{"compound": "SrFe3O(PO4)3", "space_group": "P21/m", "system": "at 300 K", "method": "r2SCAN+U", "median speed (heat carriers along the worst direction) [km/s]": 1.7, "median lifetime (heat carriers along the worst direction) [ps]": 7.0}